DFT results

[Ga(C₄H₅NO₄)(H₂O)₃]+ in aqueous media, octahedral, singlet, ligand bound by 1 amine N and 2 carboxyl O; ligand, in any protonation state: L-aspartate by ωB97M-V/SMD//B3LYP-D4 with no outer waters → lowest Wiberg bond index (WBI) among the Ga–carboxyl O bonds 0.45, largest Wiberg index of the Ga–O bonds to carboxyl donor atoms 0.48, Ga–N(amine) Wiberg bond index 0.42, smallest Wiberg bond order among the Ga–OH2 bonds 0.37, maximum Ga–OH₂ Wiberg bond index 0.38